{"compound": "polar orthorhombic (space group No. 29) HfO₂ co-substituted with La (12.5% of cation sites) and Si (6.25% of cation sites) plus compensating O-site vacancies (3.12% of O sites)", "system": "0 GPa, Hf₂₆La₄Si₂O₆₂ quasirandom supercell, single configuration, single domain, 1-axis on the long axis, 3-axis on the polarization vector as defined from cubic fluorite", "method": "r2SCAN", "remark": "not checked against measurements", "piezoelectric stress constant e33 [C/m²]": -0.61, "piezoelectric stress constant e31 [C/m²]": -0.95, "piezoelectric stress constant e32 [C/m²]": -0.43, "piezoelectric stress constant e15 [C/m²]": 0.37, "piezoelectric stress constant e24 [C/m²]": 1.28}
{"compound": "wurtzite-type ZnS with calcium substituted on 41.7% of the cation sites", "system": "zero stress, single Zn₂₈Ca₂₀S₄₈ SQS, monodomain state", "method": "r2SCAN", "remark": "not checked against measurements", "piezoelectric stress constant e33 [C/m²]": 1.20, "piezoelectric stress constant e31 [C/m²]": -0.19, "piezoelectric stress constant e15 [C/m²]": -0.10, "effective thin-film piezoelectric coefficient e31,f [C/m²]": -0.97}
{"compound": "Pca2₁ ZrO₂:C (1.56% anion-site substitution, 1.56% of O sites vacant for charge compensation)", "system": "mechanically free, Zr₃₂CO₆₂ cell, monodomain, long axis as 1, polarization as 3, sign of P taken from the fluorite reference", "method": "PBEsol", "remark": "not checked against measurements", "piezoelectric stress constant e33 [C/m²]": -1.13, "piezoelectric stress constant e31 [C/m²]": -1.14, "piezoelectric stress constant e32 [C/m²]": -1.48, "piezoelectric stress constant e15 [C/m²]": -0.13, "piezoelectric stress constant e24 [C/m²]": 0.95}
{"compound": "wurtzite-type ZnO containing Sc at 12.5% of cation sites and charge-balancing cation vacancies at 6.25% of cation sites", "system": "zero stress, single Zn₃₉Sc₆O₄₈ SQS, monodomain state", "method": "r2SCAN+rVV10", "remark": "not checked against measurements", "piezoelectric stress constant e33 [C/m²]": 1.68, "piezoelectric stress constant e31 [C/m²]": -0.46, "piezoelectric stress constant e15 [C/m²]": -0.36, "effective thin-film piezoelectric coefficient e31,f [C/m²]": -1.56}
{"compound": "Sc- and V-codoped o-HfO₂ (Pca2₁), Sc at 9.38% and V at 9.38% of the cation sublattice", "system": "0 GPa, Hf₂₆Sc₃V₃O₆₄ quasirandom supercell, single configuration, single domain, 1-axis on the long axis, 3-axis on the polarization vector as defined from cubic fluorite", "method": "PBEsol", "remark": "not checked against measurements; functionals disagree widely", "piezoelectric stress constant e33 [C/m²]": -1.50}
{"compound": "wurtzite-type ZnO containing Ce at 2.08% of cation sites and charge-balancing cation vacancies at 2.08% of cation sites", "system": "zero stress, single Zn₄₆CeO₄₈ SQS, monodomain state", "method": "r2SCAN", "remark": "not checked against measurements", "piezoelectric stress constant e33 [C/m²]": 1.31, "piezoelectric stress constant e31 [C/m²]": -0.49, "piezoelectric stress constant e15 [C/m²]": -0.38, "effective thin-film piezoelectric coefficient e31,f [C/m²]": -1.12}
{"compound": "polar orthorhombic (Pca21) ZrO2 with Ho on 12.5% of the cation sites and compensating vacancies on 3.12% of the O sites", "system": "stress-free, one quasi-random Zr28Ho4O62 cell, single domain, axis 1 the long one and 3 along the polarization as counted from fluorite", "method": "HSE06", "remark": "not checked against measurements; a more distorted form of the stress-free polar phase is lower", "piezoelectric stress constant e33 [C/m²]": -0.78, "piezoelectric stress constant e31 [C/m²]": -0.77, "piezoelectric stress constant e32 [C/m²]": -1.12, "piezoelectric stress constant e15 [C/m²]": -0.05, "piezoelectric stress constant e24 [C/m²]": 0.69}
{"compound": "wurtzite-type Zn₀.₆₇Mg₀.₃₃O containing Sc at 8.33% of cation sites and charge-balancing cation vacancies at 4.17% of cation sites", "system": "zero stress, single Zn₂₆Mg₁₆Sc₄O₄₈ SQS, monodomain state", "method": "r2SCAN", "remark": "not checked against measurements; functionals disagree widely", "piezoelectric stress constant e33 [C/m²]": 2.11}
{"compound": "Sr- and Nb-codoped o-ZrO₂ (Pca2₁), Sr at 3.12% and Nb at 6.25% of the cation sublattice", "system": "0 GPa, Zr₂₉Nb₂SrO₆₄ quasirandom supercell, single configuration, single domain, 1-axis on the long axis, 3-axis on the polarization vector as defined from cubic fluorite", "method": "r2SCAN", "remark": "not checked against measurements", "piezoelectric stress constant e33 [C/m²]": -1.56, "piezoelectric stress constant e31 [C/m²]": -2.33, "piezoelectric stress constant e32 [C/m²]": -2.02, "piezoelectric stress constant e15 [C/m²]": -0.31, "piezoelectric stress constant e24 [C/m²]": 0.83}
{"compound": "ZrO₂ (orthorhombic, Pca21, polar) with 1.56% of the anions replaced by N and 1.56% by H", "system": "mechanically free, Zr₃₂O₆₂NH cell, monodomain, long axis as 1, polarization as 3, sign of P taken from the fluorite reference", "method": "HSE06", "remark": "not checked against measurements", "piezoelectric stress constant e33 [C/m²]": -1.20, "piezoelectric stress constant e31 [C/m²]": -1.86, "piezoelectric stress constant e32 [C/m²]": -1.72, "piezoelectric stress constant e15 [C/m²]": -0.30, "piezoelectric stress constant e24 [C/m²]": 0.60}
{"compound": "wurtzite-type ZnS with magnesium substituted on 50% of the cation sites", "system": "zero stress, single Zn₂₄Mg₂₄S₄₈ SQS, monodomain state", "method": "LDA", "remark": "not checked against measurements", "piezoelectric stress constant e33 [C/m²]": 0.47, "piezoelectric stress constant e31 [C/m²]": -0.24, "piezoelectric stress constant e15 [C/m²]": -0.18, "effective thin-film piezoelectric coefficient e31,f [C/m²]": -0.44}
{"compound": "wurtzite GaN with Be on 25% of the cation sites and Zr on 25% of the cation sites", "system": "stress-free, one quasi-random Ga24Be12Zr12N48 cell, single domain", "method": "r2SCAN", "remark": "not checked against measurements", "piezoelectric stress constant e33 [C/m²]": 1.75, "piezoelectric stress constant e31 [C/m²]": -0.21, "piezoelectric stress constant e15 [C/m²]": -0.04, "effective thin-film piezoelectric coefficient e31,f [C/m²]": -0.98}
{"compound": "wurtzite-type ZnO with sodium substituted on 25% and aluminum on 25% of the cation sites", "system": "zero stress, single Zn₂₄Na₁₂Al₁₂O₄₈ SQS, monodomain state", "method": "r2SCAN+rVV10", "remark": "not checked against measurements", "piezoelectric stress constant e33 [C/m²]": 1.33, "piezoelectric stress constant e31 [C/m²]": -0.48, "piezoelectric stress constant e15 [C/m²]": -0.42, "effective thin-film piezoelectric coefficient e31,f [C/m²]": -1.20}
{"compound": "wurtzite Zn0.67Mg0.33O with Sc on 12.5% of the cation sites and compensating vacancies on 6.25% of the cation sites", "system": "stress-free, one quasi-random Zn23Mg16Sc6O48 cell, single domain", "method": "HSE06", "remark": "not checked against measurements; functionals disagree widely", "piezoelectric stress constant e33 [C/m²]": 1.99}
{"compound": "polar Pca2₁ Hf₀.₂₅Zr₀.₇₅O₂ containing La on 6.25% of cation sites together with compensating O-site vacancies on 1.56% of O sites", "system": "0 GPa, Zr₂₃Hf₇La₂O₆₃ quasirandom supercell, single configuration, single domain, 1-axis on the long axis, 3-axis on the polarization vector as defined from cubic fluorite", "method": "r2SCAN+rVV10", "remark": "not checked against measurements", "piezoelectric stress constant e33 [C/m²]": -1.62, "piezoelectric stress constant e31 [C/m²]": -1.65, "piezoelectric stress constant e32 [C/m²]": -1.86, "piezoelectric stress constant e15 [C/m²]": -0.30, "piezoelectric stress constant e24 [C/m²]": 0.63}
{"compound": "polar Pca2₁ HfO₂ containing Eu on 18.8% of cation sites together with compensating O-site vacancies on 4.69% of O sites", "system": "0 GPa, Hf₂₆Eu₆O₆₁ quasirandom supercell, single configuration, single domain, 1-axis on the long axis, 3-axis on the polarization vector as defined from cubic fluorite", "method": "r2SCAN", "remark": "not checked against measurements; the polar phase is strongly distorted; a more distorted form of the stress-free polar phase is lower; functionals disagree widely", "piezoelectric stress constant e33 [C/m²]": -1.75}
{"compound": "polar Pca2₁ Hf₀.₂₅Zr₀.₇₅O₂ containing Mg on 6.25% of cation sites together with compensating O-site vacancies on 3.12% of O sites", "system": "0 GPa, Zr₂₃Hf₇Mg₂O₆₂ quasirandom supercell, single configuration, single domain, 1-axis on the long axis, 3-axis on the polarization vector as defined from cubic fluorite", "method": "HSE06", "remark": "not checked against measurements", "piezoelectric stress constant e33 [C/m²]": -0.66, "piezoelectric stress constant e31 [C/m²]": -0.98, "piezoelectric stress constant e32 [C/m²]": -1.14, "piezoelectric stress constant e15 [C/m²]": -0.07, "piezoelectric stress constant e24 [C/m²]": 0.61}